With DFT-HSE06, we obtain for MgCdZn4O6 (P3) (+1.5% biaxial strain in the (0001) plane) an out-of-plane strain normal to (0001) of -1.638 %.
With DFT-HSE06, we obtain for MgZnSe2 (P1) an average volume per atom of 24.7 A^3/atom.
With DFT-r2SCAN, we obtain for orthorhombic Ag3 Cu1 Li1 Zn4 (Imm2, #44) ((010) plane strained biaxially by +0.5%) an a-axis lattice constant of 3.977 Å, a unit cell dimension b of 8.093 Å, a cell length c of 8.257 Å, a density of 8.191 g/cc, a nearest-neighbor distance averaged over all atoms of 2.617 Å and a smallest first-neighbour distance of lithium of 2.603 Å.
With DFT-r2SCAN, we obtain for tetragonal Cr1 Mo1 Ti2 (P4/mmm, #123) an average volume per atom of 15.5 A^3/atom.
With DFT-PBEsol, we obtain for tetragonal Co2 Ni1 Pd1 (P4/nmm, #129) a net magnetization of 1.09 μB/atom.
Calculations on trigonal O6 Rh2 Sr1 (P-31m, #162) with HISS yield a net magnetization of 0.44 μB/atom.
With DFT-PBEsol, we obtain for CrS (P63/mmc) (-1.2% biaxial strain in the (0001) plane) a net magnetization of 0.00 μB/atom.
Calculations on Sr3Al3Ge2TaO14 (P321) with DFT-r2SCAN yield an average volume per atom of 13.2 A^3/atom.
Calculations on orthorhombic Cs2 Si1 Zn1 (Cmcm, #63) with DFT-PBEsol yield an average volume per atom of 36.0 A^3/atom.
Calculations on orthorhombic chlorogermane (Cmc2₁, #36) ((001) plane strained biaxially by -2%) with PET-OMat-S+D3(BJ) (machine-learned potential) yield an average volume per atom of 15.5 A^3/atom.
Calculations on trigonal Hg1 Se3 Te1 Zn3 (P3m1, #156) with DFT-PBEsol yield an enthalpy of formation of -0.45 eV per atom.
Calculations on cubic Al3 N4 Sc1 (P-43m, #215) with DFT (LDA) yield a bulk elastic modulus of 193 GPa.